[v2-sregTM] rock-salt GaTe [Fm-3m], +4.5% shear deformation between [001] and [110]: electronic density of states near the Fermi level (within about 0.2 eV) = 0.424 states/eV per atom, average Fermi velocity = 10.54 10⁵ m/s
[PET-OMAD-S (machine-learned potential)] MgHg2S3 [P3m1]: average volume per atom = 24.4 Å3/atom
[PBEsol] Bi2Te3 [R-3c] (remark: doubtful): εs = 75.0 [measured: Bi2Te3 (Sb2Te3 type): static permittivity = 360 (single crystal, in the basal plane, 298 K, from two-oscillator fit, far-infrared reflectivity)]
[HSE06] ZrCd2 [Fddd]: average volume per atom = 22.0 Å3/atom
[MS0] PdSn2 [Fm-3m], ε_[001] = +1.5%, uniaxial: electronic density of states near the Fermi level (within about 0.2 eV) = 0.350 states/eV per atom, average Fermi velocity = 9.910 10⁵ m/s, E_strain = 1.474 meV per atom, tension-positive uniaxial stress = 1.288 GPa
[mTASK] GaAl4Sb3As2 [R3m]: calculated direct gap Eg,dir = 0.671 eV
[PET-OMAD-S (machine-learned potential)] ordered Mg0.2Zn0.8O [I4/mmm]: average volume per atom = 9.6 Å3/atom
[GFN1-xTB (tight binding)] ordered In0.75Al0.25P [R3m]: lowest zone-center optical phonon frequency (negative if imaginary) = 38.20 cm^-1
[BEEF-vdW] Ir2Ni [Immm]: electronic density of states near the Fermi level (within about 0.2 eV) = 1.230 states/eV per atom, average Fermi velocity = 3.324 10⁵ m/s
[optPBE-vdW] HgCN2 [P21/c]: formation energy = 0.42 eV/atom [measured: HgCN2 (phase not stated): formation enthalpy = 276 kJ/mol (298 K)]
[PBEsol] BiInSe2 [R3m]: average volume per atom = 28.2 Å3/atom
[rVV10] Mo2CrS2Se4 [P3m1], -1% biaxial strain in the (0001) plane (remark: not the ground state; doubtful; without LO-TO splitting): highest Γ-point phonon frequency = 442 cm^-1